Simulation summary

When Va_Mn[0] in manganese selenide (MnSe2) (space group Pa-3, #205) (supercell of 24 atoms, under manganese-rich conditions) is calculated with SevenNet-0 (machine-learned potential), the formation energy is 1.04 eV.

When Va_C[0] (site 1 of 2) in hafnium tantalum carbide (HfTa2C3) (space group Immm, #71) (30-atom supercell, referenced to the pure elements) is calculated with vdW-DF-C09 (remark: doubtful: it includes the strain energy of another functional's geometry), the formation energy is 1.11 eV.

When Va_Te[0] (site 2 of 4) in GeBi4Te7 (space group P-3m1, #164) (36-atom supercell, referenced to the pure elements) is calculated with r2SCAN (remark: doubtful: it includes the strain energy of another functional's geometry), the formation energy is 2.23 eV.

When a neutral Ge vacancy in GeSi2 (space group C2/m) (36-atom cell, Ge-rich) is calculated with MACE-MPA-0 (machine-learned potential), the formation energy is 2.54 eV.

We ran MACE-MPA-0 (machine-learned potential) on a neutral Nb vacancy in L12 NbCo3 (space group Pm-3m) (32-atom cell, Co-rich) and found that its formation energy is 2.84 eV.

When a neutral Mg vacancy in MgCdS2 (space group R-3m) (28-atom cell, from the pure elements) is calculated with PBE+D4 (remark: doubtful: it includes the strain energy of another functional's geometry), the formation energy is 5.13 eV.

When Va_P[0] in NiAsP (space group Pca2_1, #29) (24-atom supercell, referenced to the pure elements) is calculated with PBE (remark: doubtful: it includes the strain energy of another functional's geometry), the formation energy is 1.72 eV.

When a neutral N vacancy (next to 4 Nb and 2 Ti) in Ti2NbN3 (space group I4/mmm) (30-atom cell, from the pure elements) is calculated with PBEsol, the formation energy is 2.13 eV.

We ran PBE on H_i[0] in sodium rhenium oxide (NaReO4) (space group C2/c, #15) (24-atom supercell, referenced to the pure elements) (remark: doubtful: it includes the strain energy of another functional's geometry) and found that its formation energy is 1.20 eV.

We ran MACE-MPA-0 (machine-learned potential) on Va_In[0] (next to 1 As and 3 P) in ordered InP0.5As0.5 (space group R3m, #160) (28-atom supercell, referenced to the pure elements) and found that its formation energy is 2.57 eV.

When Va_Sr[0] in strontium titanium tin oxide (Sr2TiSnO6) (space group I4/m, #87) (30-atom supercell, referenced to the pure elements) is calculated with PBEsol, the formation energy is 9.08 eV.

When Al_Li[0] in β-LiAlH4 (60-atom supercell, referenced to the pure elements) is calculated with PBEsol, the formation energy is 2.99 eV.

We ran PBE on Va_O[0] (next to 2 Mg and 2 Ti) in karrooite (MgTi2O5) (space group Cmcm, #63) (48-atom supercell, referenced to the pure elements) and found that its formation energy is 5.60 eV.

When Va_Se[0] in ordered Sn0.5Ge0.5SSe (space group C2/m, #12) (36-atom supercell, referenced to the pure elements) is calculated with vdW-DF-cx (remark: doubtful: it includes the strain energy of another functional's geometry), the formation energy is 1.23 eV.

When Va_Sn[0] in ordered Sn0.25Si0.75 (space group P3m1, #156) (supercell of 36 atoms, under tin-rich conditions) is calculated with LDA (remark: doubtful: it includes the strain energy of another functional's geometry), the formation energy is 2.59 eV.

When a neutral Y vacancy in InYSc2N4 (space group Pmm2) (32-atom cell, from the pure elements) is calculated with PET-OMat-S (machine-learned potential), the formation energy is 8.90 eV.

When Te_Sb[0] (next to 4 Se and 2 Te) in ordered Sb2Se1.5Te1.5 (space group P-1, #2) (30-atom supercell, referenced to the pure elements) is calculated with PET-OMAD-S (machine-learned potential), the formation energy is 0.86 eV.

When Va_S[0] (site 3 of 4) in magnesium zinc sulfide (Mg6ZnS7) (space group R-3m, #166) (42-atom supercell, referenced to the pure elements) is calculated with r2SCAN+D3(BJ) (remark: doubtful: it includes the strain energy of another functional's geometry), the formation energy is 5.15 eV.

When Sn_i[0] in ordered Sn0.25Ge0.75 (space group P6_3mc, #186) (supercell of 32 atoms, under tin-rich conditions) is calculated with MACE-MPA-0 (machine-learned potential), the formation energy is 2.10 eV.

We ran LDA on a neutral O vacancy in BeZnO2 (space group I-42d) (32-atom cell, from the pure elements) (remark: doubtful: it includes the strain energy of another functional's geometry) and found that its formation energy is 5.47 eV.

We ran PBEsol on Va_Se[0] in ordered CdS0.5Se0.5 (space group P4/mmm, #123) (32-atom supercell, referenced to the pure elements) (remark: doubtful) and found that its formation energy is 1.90 eV.

When a neutral Li vacancy in LiPdGa2 (space group Fm-3m) (32-atom cell, from the pure elements) is calculated with SevenNet-l3i5 (machine-learned potential), the formation energy is 0.25 eV.

When Va_Fe[0] in intermetallic Fe4Co3Pd (space group Im-3m, #229) (32-atom supercell, referenced to the pure elements) is calculated with PBEsol, the formation energy is 0.92 eV.

We ran PET-OMAD-S (machine-learned potential) on Va_Te[0] in tin cadmium telluride (SnCdTe2) (space group R-3m, #166) (28-atom supercell, referenced to the pure elements) and found that its formation energy is 1.67 eV.